Calculated properties

diffusion of the pair of substitutional Mn and a vacancy on Si sites along the coincidence interface of tetragonal MoSi2(110) with Ti-terminated TiN(111), surface cell ratio 4:9, misorientation 0.1°, ε1 = 0.9% and ε2 = 0.6% in TiN | PBEsol (remark: the same calculation in r2SCAN missed its lab check; an idealized interface) | point-defect segregation energy from bulk MoSi2 (negative if exothermic) -1.55 eV